Relaxed structures from a DFT study of Mo((CH3)3CN)2Cl2 adsorbed on Mo(110) precovered with 9.1 CO per nm²

They can include metastable forms and reference structures, such as a clean host or a free molecule. Learned potentials proposed many of the starting structures, and made any amorphous part.

A slab (C24Cl2H18Mo101N2O16), relaxed in rev-vdW-DF2 with the first 50 atoms held:
163
Lattice="13.6343 0 0 -4.5448 12.8545 0 0 0 30" pbc="T T F"
Mo 0 0 6
Mo 2.727 0 6
Mo 5.454 0 6
Mo 8.181 0 6
Mo 10.907 0 6
Mo -0.909 2.571 6
Mo 1.818 2.571 6
Mo 4.545 2.571 6
Mo 7.272 2.571 6
Mo 9.998 2.571 6
Mo -1.818 5.142 6
Mo 0.909 5.142 6
Mo 3.636 5.142 6
Mo 6.363 5.142 6
Mo 9.089 5.142 6
Mo -2.727 7.713 6
Mo 0 7.713 6
Mo 2.727 7.713 6
Mo 5.454 7.713 6
Mo 8.181 7.713 6
Mo -3.636 10.284 6
Mo -0.909 10.284 6
Mo 1.818 10.284 6
Mo 4.545 10.284 6
Mo 7.272 10.284 6
Mo 0.909 1.286 8.226
Mo 3.636 1.286 8.226
Mo 6.363 1.286 8.226
Mo 9.089 1.286 8.226
Mo 11.816 1.286 8.226
Mo 0 3.856 8.226
Mo 2.727 3.856 8.226
Mo 5.454 3.856 8.226
Mo 8.181 3.856 8.226
Mo 10.907 3.856 8.226
Mo -0.909 6.427 8.226
Mo 1.818 6.427 8.226
Mo 4.545 6.427 8.226
Mo 7.272 6.427 8.226
Mo 9.999 6.427 8.226
Mo -1.818 8.998 8.226
Mo 0.909 8.998 8.226
Mo 3.636 8.998 8.226
Mo 6.363 8.998 8.226
Mo 9.089 8.998 8.226
Mo -2.727 11.569 8.226
Mo 0 11.569 8.226
Mo 2.727 11.569 8.226
Mo 5.454 11.569 8.226
Mo 8.181 11.569 8.226
Mo 13.626 0.008 10.425
Mo -0.901 2.557 10.445
Mo 1.825 2.564 10.425
Mo 4.585 2.56 10.443
Mo 7.266 2.572 10.447
Mo 10.004 2.562 10.434
Mo -1.789 5.116 10.417
Mo 0.914 5.123 10.434
Mo 3.639 5.132 10.397
Mo 9.112 5.148 10.444
Mo 6.377 5.157 10.444
Mo 5.451 7.733 10.427
Mo 8.155 7.728 10.437
Mo 7.277 10.283 10.442
Mo 9.982 10.316 10.435
Mo 8.156 0.047 10.452
Mo -2.721 7.696 10.461
Mo 0.005 7.694 10.465
Mo 2.72 7.744 10.471
Mo -0.892 10.263 10.47
Mo 1.778 10.307 10.465
Mo 4.55 10.274 10.475
Mo -1.804 12.816 10.459
Mo 6.36 12.839 10.459
Mo 0.915 12.853 10.468
Mo 10.015 6.414 12.538
Mo 3.643 1.264 12.6
Mo 9.01 1.279 12.596
Mo 8.185 3.832 12.649
Mo 1.904 6.39 12.634
Mo 7.253 6.438 12.586
Mo 4.559 6.478 12.618
Mo 3.607 8.999 12.641
Mo -1.88 9.09 12.59
Mo -2.752 11.588 12.614
Mo 5.46 11.565 12.585
Mo 2.689 11.657 12.585
Mo 0.919 1.266 12.659
Mo 11.804 1.296 12.675
Mo 0.018 3.834 12.666
Mo 2.757 3.838 12.663
Mo 5.461 3.869 12.67
Mo 10.9 3.853 12.675
Mo -0.856 6.402 12.652
Mo 0.848 8.944 12.744
Mo 9.104 8.968 12.684
Mo 8.193 11.585 12.732
Mo 6.363 9.006 12.756
Mo -0.111 11.582 12.959
Mo 6.32 1.355 13.106
C -0.588 8.086 13.949
C 7.269 4.808 14.14
C 10.029 4.646 14.324
C 9.956 8.081 14.284
C 9.253 10.808 14.32
C 10.915 1.974 14.37
C -0.854 4.322 14.437
C 5.389 9.767 14.36
C 7.288 12.22 14.437
C 3.155 1.677 14.509
C 1.838 4.163 14.451
C 4.625 4.252 14.47
C 7.32 8.441 14.474
Cl 4.251 12.514 14.525
C 0.244 1.519 14.563
C 1.718 6.84 14.615
C 4.553 7.037 14.581
O -0.894 7.113 14.7
Cl 2.347 9.721 14.759
Mo 1.591 12.168 14.84
O 7.121 5.602 15.027
N -0.201 11.539 15.006
N 6.379 1.234 15.103
H -1.987 9.638 15.305
O 9.823 4.95 15.436
O 10.21 7.729 15.372
O 10.632 2.077 15.505
O 5.148 9.998 15.487
O 9.494 10.671 15.466
O 3.034 1.852 15.649
O 1.674 4.202 15.605
O 4.45 4.396 15.614
O -1.056 4.459 15.575
O 7.516 8.291 15.612
O 7.028 12.3 15.574
O 0.046 1.58 15.706
H 8.365 2.921 15.712
O 4.576 7.247 15.718
O 1.688 7.002 15.758
H -2.57 12.359 15.941
H -0.562 8.975 16.155
C -1.365 9.72 16.202
C -0.801 11.124 16.319
H 6.971 3.837 16.377
C 6.765 1.681 16.498
C 7.599 2.952 16.495
C -1.894 12.103 16.764
H 8.662 0.616 16.893
H 4.898 2.739 16.922
H 2.704 12.399 17.049
H -2 9.487 17.068
H 3.072 0.177 17.157
C 7.61 0.581 17.198
H 1.081 10.345 17.166
C 5.506 1.937 17.341
H 4.879 1.045 17.439
C 0.289 11.072 17.406
H 8.122 3.046 17.459
H -2.496 11.632 17.554
H 0.728 12.056 17.611
H 7.568 0.75 18.284
H 5.828 2.241 18.349
H -0.173 10.737 18.347

A slab (C24Cl2H18Mo101N2O16), relaxed in rev-vdW-DF2 with the first 50 atoms held:
163
Lattice="13.6343 0 0 -4.5448 12.8545 0 0 0 30" pbc="T T F"
Mo 0 0 6
Mo 2.727 0 6
Mo 5.454 0 6
Mo 8.181 0 6
Mo 10.907 0 6
Mo -0.909 2.571 6
Mo 1.818 2.571 6
Mo 4.545 2.571 6
Mo 7.272 2.571 6
Mo 9.998 2.571 6
Mo -1.818 5.142 6
Mo 0.909 5.142 6
Mo 3.636 5.142 6
Mo 6.363 5.142 6
Mo 9.089 5.142 6
Mo -2.727 7.713 6
Mo 0 7.713 6
Mo 2.727 7.713 6
Mo 5.454 7.713 6
Mo 8.181 7.713 6
Mo -3.636 10.284 6
Mo -0.909 10.284 6
Mo 1.818 10.284 6
Mo 4.545 10.284 6
Mo 7.272 10.284 6
Mo 0.909 1.286 8.226
Mo 3.636 1.286 8.226
Mo 6.363 1.286 8.226
Mo 9.089 1.286 8.226
Mo 11.816 1.286 8.226
Mo 0 3.856 8.226
Mo 2.727 3.856 8.226
Mo 5.454 3.856 8.226
Mo 8.181 3.856 8.226
Mo 10.907 3.856 8.226
Mo -0.909 6.427 8.226
Mo 1.818 6.427 8.226
Mo 4.545 6.427 8.226
Mo 7.272 6.427 8.226
Mo 9.999 6.427 8.226
Mo -1.818 8.998 8.226
Mo 0.909 8.998 8.226
Mo 3.636 8.998 8.226
Mo 6.363 8.998 8.226
Mo 9.089 8.998 8.226
Mo -2.727 11.569 8.226
Mo 0 11.569 8.226
Mo 2.727 11.569 8.226
Mo 5.454 11.569 8.226
Mo 8.181 11.569 8.226
Mo 13.626 0.004 10.435
Mo 9.998 2.549 10.424
Mo -0.908 2.575 10.431
Mo 1.801 2.584 10.43
Mo -1.806 5.133 10.427
Mo 0.905 5.141 10.43
Mo 3.625 5.156 10.422
Mo 2.725 7.71 10.427
Mo 5.453 7.719 10.434
Mo 8.165 7.732 10.435
Mo 10.895 7.7 10.449
Mo -0.912 10.29 10.443
Mo 4.51 10.302 10.446
Mo 7.265 10.293 10.439
Mo 9.989 10.293 10.439
Mo 2.731 0.022 10.456
Mo 8.165 0.011 10.472
Mo 10.88 0.03 10.45
Mo 4.536 2.582 10.453
Mo 7.324 2.563 10.467
Mo 6.354 5.13 10.457
Mo 9.1 5.148 10.463
Mo 0 7.726 10.457
Mo 1.813 10.261 10.475
Mo 0.932 12.809 10.468
Mo 3.619 1.309 12.581
Mo 6.407 1.268 12.615
Mo 8.213 3.78 12.624
Mo 5.429 3.869 12.575
Mo 10.945 3.891 12.638
Mo 7.28 6.415 12.64
Mo 10.021 6.4 12.582
Mo 0.952 9.038 12.638
Mo 3.637 8.994 12.644
Mo -2.731 11.562 12.643
Mo 0.046 11.583 12.617
Mo 5.431 11.594 12.626
Mo 0.906 1.29 12.667
Mo 11.822 1.316 12.659
Mo -0.014 3.86 12.699
Mo 2.724 3.856 12.65
Mo -0.865 6.436 12.67
Mo 4.542 6.423 12.66
Mo 1.824 6.451 12.669
Mo -1.809 8.981 12.666
Mo 6.34 9.006 12.662
Mo 9.073 8.99 12.661
Mo 8.161 11.583 12.669
Mo 2.748 11.515 12.975
Mo 9.198 1.282 13.079
C 11.154 4.992 14.347
C 8.195 5.724 14.288
C -1.835 10.848 14.316
C 1.7 0.63 14.407
C 0.171 5.844 14.366
C 5.444 5.859 14.384
C -1.096 8.193 14.388
C 9.869 8.31 14.393
C 7.173 8.424 14.421
C 8.958 10.988 14.444
C 12.465 0.815 14.507
C 0.551 3.171 14.524
C 3.45 3.345 14.46
C 2.727 6.177 14.466
C 4.434 8.544 14.45
C 6.061 11.13 14.488
Cl 4.736 0.428 14.633
Cl 6.643 3.047 14.602
Mo 7.346 0.542 14.84
H 0.735 9.696 14.986
N 2.618 11.479 14.985
N 9.115 1.273 15.084
H 2.239 8.724 15.249
O 11.212 5.444 15.428
O 8.448 5.486 15.41
O 1.934 0.499 15.544
O 0.267 5.74 15.53
O 5.639 5.671 15.522
O -0.961 8.062 15.541
O 10.019 8.062 15.522
O -1.581 10.755 15.461
O 12.704 0.682 15.639
O 3.706 3.173 15.584
O 2.907 6.109 15.616
O 7.325 8.273 15.568
O 4.619 8.362 15.589
O 9.143 10.855 15.588
O 6.247 10.963 15.625
O 0.678 3.028 15.671
C 1.527 9.415 15.713
H 11.274 2.739 15.951
H 9.817 3.756 16.152
C 2.179 10.704 16.185
C 9.464 1.663 16.498
C 10.358 2.887 16.533
H 1.025 8.884 16.532
H 0.163 11.569 16.53
H 4.308 10.285 16.637
H 11.07 0.203 16.832
H 7.706 2.95 16.925
C 1.136 11.483 17.018
C 3.357 10.434 17.146
C 10.105 0.489 17.246
H 7.389 1.189 17.169
C 8.15 2 17.245
H 4.907 12.467 17.238
H 1.503 12.487 17.289
H 10.65 3.104 17.572
H 3.14 9.529 17.733
H 3.459 11.268 17.852
H 0.984 10.94 17.963
H 10.262 0.796 18.291
H 8.358 2.074 18.323

A slab (C24Cl2H18Mo101N2O16), relaxed in rev-vdW-DF2 with the first 50 atoms held:
163
Lattice="13.6343 0 0 -4.5448 12.8545 0 0 0 30" pbc="T T F"
Mo 0 0 6
Mo 2.727 0 6
Mo 5.454 0 6
Mo 8.181 0 6
Mo 10.907 0 6
Mo -0.909 2.571 6
Mo 1.818 2.571 6
Mo 4.545 2.571 6
Mo 7.272 2.571 6
Mo 9.998 2.571 6
Mo -1.818 5.142 6
Mo 0.909 5.142 6
Mo 3.636 5.142 6
Mo 6.363 5.142 6
Mo 9.089 5.142 6
Mo -2.727 7.713 6
Mo 0 7.713 6
Mo 2.727 7.713 6
Mo 5.454 7.713 6
Mo 8.181 7.713 6
Mo -3.636 10.284 6
Mo -0.909 10.284 6
Mo 1.818 10.284 6
Mo 4.545 10.284 6
Mo 7.272 10.284 6
Mo 0.909 1.286 8.226
Mo 3.636 1.286 8.226
Mo 6.363 1.286 8.226
Mo 9.089 1.286 8.226
Mo 11.816 1.286 8.226
Mo 0 3.856 8.226
Mo 2.727 3.856 8.226
Mo 5.454 3.856 8.226
Mo 8.181 3.856 8.226
Mo 10.907 3.856 8.226
Mo -0.909 6.427 8.226
Mo 1.818 6.427 8.226
Mo 4.545 6.427 8.226
Mo 7.272 6.427 8.226
Mo 9.999 6.427 8.226
Mo -1.818 8.998 8.226
Mo 0.909 8.998 8.226
Mo 3.636 8.998 8.226
Mo 6.363 8.998 8.226
Mo 9.089 8.998 8.226
Mo -2.727 11.569 8.226
Mo 0 11.569 8.226
Mo 2.727 11.569 8.226
Mo 5.454 11.569 8.226
Mo 8.181 11.569 8.226
Mo 8.162 0.021 10.441
Mo 12.719 2.548 10.443
Mo 4.584 2.576 10.441
Mo 10.003 2.617 10.444
Mo -1.816 5.14 10.449
Mo 6.362 5.143 10.435
Mo 9.084 5.144 10.441
Mo 0.916 5.153 10.401
Mo -0.002 7.708 10.42
Mo 2.743 7.689 10.432
Mo 5.459 7.72 10.397
Mo 8.177 7.719 10.444
Mo 10.9 7.713 10.443
Mo 1.771 10.234 10.397
Mo -0.938 10.291 10.448
Mo -1.788 12.844 10.428
Mo 5.481 0.003 10.489
Mo 10.889 0.01 10.501
Mo 7.286 2.542 10.491
Mo 1.824 2.579 10.464
Mo 3.639 5.128 10.463
Mo 4.538 10.3 10.455
Mo 7.284 10.288 10.453
Mo 9.987 10.283 10.473
Mo -4.506 12.852 10.454
Mo 3.724 1.345 12.501
Mo 0.958 1.271 12.642
Mo 11.91 1.328 12.595
Mo 5.44 3.735 12.644
Mo 2.703 3.891 12.616
Mo 10.919 3.913 12.645
Mo -1.794 8.932 12.599
Mo 0.883 8.919 12.557
Mo 2.584 11.288 12.621
Mo 5.418 11.629 12.637
Mo 0.028 3.834 12.705
Mo 8.053 3.89 12.682
Mo -0.938 6.381 12.654
Mo 1.788 6.407 12.676
Mo 4.529 6.376 12.663
Mo 9.988 6.418 12.656
Mo 7.261 6.467 12.682
Mo 3.632 8.893 12.661
Mo 9.101 9.009 12.695
Mo 6.382 9.063 12.664
Mo -2.774 11.53 12.717
Mo 8.155 11.659 12.693
Mo 9.227 1.521 12.77
Mo -0.11 11.514 12.823
Mo 6.405 0.998 13.304
C 3.652 12.714 13.655
C 9.674 10.601 14.062
C 9.628 2.891 14.181
C -0.871 10.255 14.161
C -0.864 2.842 14.254
C 1.109 4.41 14.377
C 7.119 4.529 14.38
C 1.141 7.213 14.425
C 6.652 7.29 14.449
C 2.121 10.504 14.419
O 4.764 12.758 14.355
Cl 3.927 2.882 14.516
C 6.156 9.989 14.46
C 7.687 12.41 14.511
C 4.138 5.769 14.551
C -1.51 6.129 14.598
C 9.39 6.724 14.582
C 3.859 8.416 14.631
O 9.351 9.647 14.811
O -1.301 9.364 14.88
Cl 1.672 0.797 15.036
O 10.071 3.617 15.039
Mo 4.112 0.128 15.051
N 5.945 0.873 15.224
O 12.546 2.571 15.382
O 1.308 4.485 15.532
O 6.828 4.652 15.512
O 0.954 7.519 15.536
O 1.891 10.245 15.535
O 6.523 7.423 15.601
O 6.066 10.269 15.587
O 7.492 12.701 15.618
O 4.014 5.539 15.682
O -1.62 5.992 15.741
O 9.246 6.808 15.727
O 3.885 8.335 15.782
H 8.698 1.211 16.016
H 7.846 2.789 15.974
C 7.931 1.834 16.488
N -0.73 11.988 16.46
C 6.589 1.115 16.578
H -2.79 10.132 16.595
H 3.101 12.075 16.785
H 5.512 2.991 16.924
H -0.407 9.322 17.075
H -3.319 11.754 17.135
C 2.309 12.64 17.293
C 5.618 1.999 17.384
C -2.704 10.879 17.389
H 1.416 12.015 17.352
H 4.623 1.54 17.475
H 8.274 2.048 17.511
C -1.237 11.276 17.628
C -0.389 10.023 17.916
H 0.655 10.278 18.137
H 7.199 0.006 18.314
H -3.101 10.439 18.316
H 6.019 2.139 18.399
H 2.783 0.3 18.622
H -0.814 9.52 18.797
C -1.163 12.253 18.818
H -0.128 12.55 19.033
H -1.571 11.753 19.708

A slab (C24Cl2H18Mo101N2O16), relaxed in rev-vdW-DF2 with the first 50 atoms held:
163
Lattice="13.6343 0 0 -4.5448 12.8545 0 0 0 30" pbc="T T F"
Mo 0 0 6
Mo 2.727 0 6
Mo 5.454 0 6
Mo 8.181 0 6
Mo 10.907 0 6
Mo -0.909 2.571 6
Mo 1.818 2.571 6
Mo 4.545 2.571 6
Mo 7.272 2.571 6
Mo 9.998 2.571 6
Mo -1.818 5.142 6
Mo 0.909 5.142 6
Mo 3.636 5.142 6
Mo 6.363 5.142 6
Mo 9.089 5.142 6
Mo -2.727 7.713 6
Mo 0 7.713 6
Mo 2.727 7.713 6
Mo 5.454 7.713 6
Mo 8.181 7.713 6
Mo -3.636 10.284 6
Mo -0.909 10.284 6
Mo 1.818 10.284 6
Mo 4.545 10.284 6
Mo 7.272 10.284 6
Mo 0.909 1.286 8.226
Mo 3.636 1.286 8.226
Mo 6.363 1.286 8.226
Mo 9.089 1.286 8.226
Mo 11.816 1.286 8.226
Mo 0 3.856 8.226
Mo 2.727 3.856 8.226
Mo 5.454 3.856 8.226
Mo 8.181 3.856 8.226
Mo 10.907 3.856 8.226
Mo -0.909 6.427 8.226
Mo 1.818 6.427 8.226
Mo 4.545 6.427 8.226
Mo 7.272 6.427 8.226
Mo 9.999 6.427 8.226
Mo -1.818 8.998 8.226
Mo 0.909 8.998 8.226
Mo 3.636 8.998 8.226
Mo 6.363 8.998 8.226
Mo 9.089 8.998 8.226
Mo -2.727 11.569 8.226
Mo 0 11.569 8.226
Mo 2.727 11.569 8.226
Mo 5.454 11.569 8.226
Mo 8.181 11.569 8.226
Mo -0.887 2.579 10.419
Mo 1.83 2.562 10.429
Mo -1.809 5.135 10.45
Mo 0.916 5.145 10.44
Mo 3.633 5.138 10.428
Mo 9.125 5.129 10.45
Mo 6.363 5.163 10.417
Mo 0.006 7.713 10.436
Mo 5.444 7.722 10.411
Mo 8.182 7.695 10.444
Mo 1.764 10.281 10.441
Mo 7.273 10.279 10.434
Mo 9.987 10.284 10.427
Mo -4.538 12.847 10.376
Mo -1.795 12.83 10.443
Mo 8.142 0.024 10.463
Mo 7.268 2.549 10.45
Mo 4.574 2.554 10.458
Mo 10.007 2.572 10.466
Mo -2.718 7.712 10.472
Mo 2.735 7.725 10.454
Mo -0.931 10.275 10.482
Mo 4.56 10.28 10.461
Mo 0.899 12.842 10.489
Mo 6.331 12.845 10.467
Mo 7.214 6.426 12.543
Mo 2.663 11.535 12.539
Mo 11.907 1.231 12.593
Mo 0.96 1.282 12.645
Mo 3.652 1.261 12.609
Mo 2.705 3.9 12.65
Mo 8.156 3.915 12.636
Mo -1.807 9.04 12.636
Mo 3.649 9.001 12.573
Mo 0.871 9.076 12.607
Mo -2.712 11.581 12.646
Mo 0.025 3.847 12.665
Mo 5.384 3.835 12.674
Mo 10.992 3.783 12.659
Mo -0.916 6.442 12.685
Mo 1.796 6.448 12.663
Mo 4.531 6.433 12.709
Mo 9.979 6.387 12.69
Mo 6.366 8.993 12.703
Mo 9.121 9.014 12.662
Mo 8.163 11.542 12.658
Mo 5.475 11.606 12.652
Mo 9.127 1.351 12.756
Mo 6.394 1.379 13.042
Mo -0.05 11.612 13.067
C 4.373 2.757 14.041
C 9.587 2.884 14.031
C 8.57 5.314 14.025
C 5.528 5.565 14.289
C 5.375 9.658 14.344
C -1.798 6.9 14.433
C 0.908 7.096 14.363
C 3.714 7.122 14.433
C 7.171 8.091 14.359
C 0.926 2.033 14.543
C -0.649 4.363 14.515
C 2.291 4.562 14.531
Cl 2.401 9.834 14.535
C -3.318 12.149 14.494
C 11.885 1.139 14.646
C 9.685 8.945 14.588
C 7.713 11.16 14.611
O 3.774 1.946 14.765
O 10.393 3.438 14.804
Mo 1.987 12.409 14.833
Cl 4.585 12.597 14.819
O 9.252 5.884 14.867
N 0.197 11.641 15.027
N 6.553 1.434 15.077
O 5.83 5.425 15.419
O 0.762 7.335 15.504
O 7.286 7.792 15.483
H -0.805 9.217 15.466
O 5.088 9.788 15.474
O -2 7.022 15.574
O 3.559 7.333 15.57
H -2.144 10.393 15.607
O -3.532 12.279 15.634
O 0.976 2.204 15.688
H 7.647 3.866 15.672
O -0.808 4.481 15.658
O 2.245 4.734 15.678
O 9.763 8.932 15.743
O 7.553 11.019 15.748
O 11.864 1.119 15.797
C -1.261 9.995 16.097
H 8.805 2.676 16.344
C -0.26 11.1 16.349
C 6.717 2.057 16.438
H 5.1 3.54 16.36
H 3.058 0.06 16.532
C 7.81 3.12 16.455
H 1.164 9.479 16.819
H 4.586 1.956 16.979
C 5.407 2.677 16.956
H -1.569 9.518 17.039
H 8.118 0.512 17.161
C 0.896 10.482 17.174
H 1.814 11.092 17.202
C -0.894 12.246 17.161
C 7.139 0.945 17.416
H 7.783 3.644 17.422
H 6.381 0.152 17.49
H -0.127 12.84 17.673
H -1.553 11.82 17.931
H 5.592 3.036 17.98
H 0.555 10.386 18.215
H 7.231 1.368 18.428

A slab (C24Cl2H18Mo101N2O16), relaxed in rev-vdW-DF2 with the first 50 atoms held:
163
Lattice="13.6343 0 0 -4.5448 12.8545 0 0 0 30" pbc="T T F"
Mo 0 0 6
Mo 2.727 0 6
Mo 5.454 0 6
Mo 8.181 0 6
Mo 10.907 0 6
Mo -0.909 2.571 6
Mo 1.818 2.571 6
Mo 4.545 2.571 6
Mo 7.272 2.571 6
Mo 9.998 2.571 6
Mo -1.818 5.142 6
Mo 0.909 5.142 6
Mo 3.636 5.142 6
Mo 6.363 5.142 6
Mo 9.089 5.142 6
Mo -2.727 7.713 6
Mo 0 7.713 6
Mo 2.727 7.713 6
Mo 5.454 7.713 6
Mo 8.181 7.713 6
Mo -3.636 10.284 6
Mo -0.909 10.284 6
Mo 1.818 10.284 6
Mo 4.545 10.284 6
Mo 7.272 10.284 6
Mo 0.909 1.286 8.226
Mo 3.636 1.286 8.226
Mo 6.363 1.286 8.226
Mo 9.089 1.286 8.226
Mo 11.816 1.286 8.226
Mo 0 3.856 8.226
Mo 2.727 3.856 8.226
Mo 5.454 3.856 8.226
Mo 8.181 3.856 8.226
Mo 10.907 3.856 8.226
Mo -0.909 6.427 8.226
Mo 1.818 6.427 8.226
Mo 4.545 6.427 8.226
Mo 7.272 6.427 8.226
Mo 9.999 6.427 8.226
Mo -1.818 8.998 8.226
Mo 0.909 8.998 8.226
Mo 3.636 8.998 8.226
Mo 6.363 8.998 8.226
Mo 9.089 8.998 8.226
Mo -2.727 11.569 8.226
Mo 0 11.569 8.226
Mo 2.727 11.569 8.226
Mo 5.454 11.569 8.226
Mo 8.181 11.569 8.226
Mo 5.446 0.01 10.435
Mo 8.159 0.01 10.447
Mo 7.28 2.571 10.44
Mo -1.813 5.141 10.432
Mo 3.648 5.121 10.438
Mo 0.928 5.175 10.433
Mo 6.389 5.158 10.433
Mo -2.721 7.699 10.439
Mo -0.016 7.735 10.424
Mo 5.437 7.688 10.405
Mo -0.911 10.281 10.435
Mo 1.805 10.3 10.438
Mo 7.29 10.317 10.413
Mo -1.806 12.838 10.432
Mo 0.016 0.021 10.476
Mo 1.817 2.555 10.471
Mo 4.551 2.569 10.463
Mo 10 2.57 10.453
Mo 12.709 2.587 10.455
Mo 9.112 5.128 10.452
Mo 2.722 7.725 10.473
Mo 8.175 7.721 10.51
Mo 4.548 10.274 10.505
Mo 9.995 10.261 10.453
Mo 6.347 12.848 10.456
Mo 0.936 1.283 12.598
Mo -0.911 6.425 12.634
Mo 1.79 6.42 12.588
Mo 4.561 6.421 12.594
Mo 7.259 6.403 12.583
Mo 3.618 9 12.589
Mo 9.095 8.98 12.596
Mo 8.177 11.55 12.615
Mo 5.438 11.557 12.594
Mo 3.62 1.258 12.652
Mo 6.375 1.289 12.705
Mo 9.083 1.274 12.687
Mo 11.796 1.271 12.652
Mo -0.019 3.812 12.674
Mo 5.417 3.795 12.684
Mo 2.705 3.921 12.697
Mo 8.162 3.855 12.685
Mo 10.89 3.858 12.714
Mo 10.021 6.412 12.704
Mo -1.818 9.009 12.687
Mo 0.886 8.989 12.686
Mo -2.704 11.578 12.686
Mo -0.016 11.571 12.672
Mo 2.693 11.575 12.69
Mo 6.357 8.996 12.822
C -0.798 2.632 14.076
C 4.471 2.725 14.092
C 5.454 7.773 14.135
C 7.215 10.238 14.144
C 9.846 0.604 14.444
C 7.258 4.412 14.425
C 1.924 4.581 14.449
C 9.129 7.096 14.389
C 1.658 8.266 14.416
C 3.522 10.847 14.387
C -3.143 12.484 14.441
C -2.473 9.55 14.541
C 6.931 0.854 14.615
C 10.229 4.179 14.61
C 0.337 11.192 14.649
C -1.151 6.52 14.668
O 12.463 1.704 14.808
O 3.858 1.932 14.823
O 4.919 7.066 14.965
O 7.724 10.968 14.974
O 1.237 0.055 15.516
O 10.097 0.285 15.538
O 6.951 4.68 15.52
O 1.65 4.867 15.547
O 8.766 7.364 15.47
O 1.989 7.975 15.498
O 3.849 10.554 15.473
O -2.742 9.671 15.667
O 7.055 0.726 15.762
O 10.047 4.255 15.755
O -1.236 6.553 15.819
O 0.462 11.053 15.793
H -0.838 3.418 16.923
H 4.186 0.505 17.133
H 0.772 2.742 17.312
H 11.815 1.013 17.395
H 2.63 1.323 17.437
C -0.122 3.221 17.735
H 13.455 0.458 17.811
C 3.587 1.029 17.891
H -1.408 11.126 17.95
C 12.545 0.923 18.212
H 4.126 1.937 18.198
H 0.172 4.183 18.179
H -2.947 11.982 18.239
H 10.848 3.092 18.497
C -1.983 11.705 18.688
C -0.78 2.314 18.788
H 12.125 0.27 18.99
H 0.759 12.006 18.974
C 3.356 0.102 19.095
C 11.565 2.97 19.322
H -2.174 11.068 19.563
C 0.162 12.553 19.719
H 11.784 3.957 19.75
N 0.126 2.172 19.899
H 5.266 0.589 20.035
N 2.613 0.822 20.098
H 11.108 2.342 20.099
H 0.005 11.906 20.593
Mo 1.442 1.774 20.968
Cl 2.464 3.743 21.537
Cl 0.591 0.459 22.636
